formula, system, theory, remark, tensile surface stress along the 5.25 Å in-plane lattice vector (compression negative) [N/m], "τ_⊥ (surface stress normal to the 5.25 Å cell edge, tension positive) [N/m]", absolute shear surface stress along the 5.25 Å lattice vector [N/m]
a free-standing (110) film of 8 cation layers cut from monoclinic (P21/c) HfO2, with 2 H2O taken up on each face per 38 Å² cell, r2SCAN+rVV10, not checked against measurements, -0.42, 0.83, 0.01